{"formula": "Fe1 Hf1 N1 S2", "sg": "P3m1, No. 156", "xc": "r2SCAN+rVV10", "formation energy [eV/atom]": -1.15}
{"formula": "Ti5Si2C3 MAX phase", "xc": "r2SCAN", "shear modulus [GPa]": 142, "Young's modulus [GPa]": 339}